Calculated properties

wurtzite aluminium nitride, complex formed by Si replacing Al and Zr replacing Al, charge +1, spin 1/2, about C1 symmetry, nucleus: N with 1 Si at 1.73 Å, 2 Al at 1.91 to 1.92 Å and 1 Zr at 2.16 Å, 2.16 Å from the atom with the most spin | PBEsol on HSE06 geometries | isotropic ¹⁴N hyperfine coupling a: 3.75 MHz | axial ¹⁴N hyperfine coupling b (A∥ = a + 2b): 1.32 MHz | quadrupole coupling eQVzz/h of ¹⁴N: -0.98 MHz | net spin on the atom (in its Voronoi cell): 0.051 electrons
tantalum mononitride (P6̄m2), freestanding 1.3-nm-thick (0001)-oriented thin film, conduction along [11̄00] at 300 K, ordered array of 6.7 nitrogen adatoms per nm² on the upper face of 9 atomic layers ending in tantalum on both sides | DFT (r2SCAN) (remark: not checked against measurements; a slightly lower magnetic state may exist; for the clean film: magnetic here, unlike the bulk, perhaps spuriously; for the clean film: functionals differ widely on its moments; for the clean film: not relaxed again in its lowest spin state; for the clean film: another spin state competes) | ratio to the clean film's ballistic conductance (along the same crystal direction): 1.10